Within r²SCAN, a neutral S-on-Se antisite (site 1 of 3) in Pb6SSe3Te2 (P3m1) (48-atom cell, from the pure elements) is found to have a formation energy of 0.0 eV.
A neutral oxygen monovacancy in tetragonal thorium silicate (ThSiO₄) (I4₁/amd) (36-atom host supercell, chemical potentials taken from the elemental phases) was studied in r2SCAN+D4, where its formation energy equals 6.4 eV.